First-principles data

rev-vdW-DF2 predicts that Ru(0001) with one top-layer Ru atom replaced by Zn has a vertical offset of Zn above the highest atoms of the clean substrate of 0.27 Å, an off-site displacement of Zn of 0.27 Å, a d_min(Zn–Ru) of 2.77 Å, a q_Bader(Zn) of 0.20 e and a greatest distance moved by a host atom of 0.05 Å.